First-principles data

compound	system	method	remark	reaction barrier from the adsorbed state [eV]	TS energy relative to separated reactants [eV]	energy of the adsorbed products relative to the separated reactants [eV]	reaction energy to the fully separated products, referenced to the separated reactants [eV]	energy of desorption of the volatile product [eV]
TiN(111), with a full layer of O in the places of the next N, and H on one O in three, carrying the product of Ru(chd)(CO)3 → Ru(chd)(CO)2* + CO	reaction Ru(chd)(CO)2* + H2 → Ru(chd)(CO)2(H2) (which leaves the surface), 0.93 nm² cell	r2SCAN+rVV10	not checked against measurements	0.57	0.45	-0.15	0.65	0.80